First-principles data

rhombohedral SrMgSe2 in R3m, on the lattice of CaMgSe2
functional: r²SCAN
mean nearest-neighbor separation: 2.786 Å
average distance from the Sr site to its 6 nearest neighbors: 3.019 Å